| Compound | Symmetry | Theory | Remark | Formation enthalpy [eV/atom] |
|---|---|---|---|---|
| monoclinic PtHf3S8 | No. 10 | optB88-vdW | doubtful: it includes the strain energy of another functional's geometry | -1.51 |
| orthorhombic SiGeC2 | No. 31 | RPA@r2SCAN | - | 0.08 |